Formula & Functional & Remark & Transition-state energy relative to the adsorbed reactant [eV] \\
\hline
CH$_{3}$C(O)O* → CH$_{2}$C(O)O* + H* on Ru(0001) & rev-vdW-DF2 & this method missed its lab check & 0.82 \\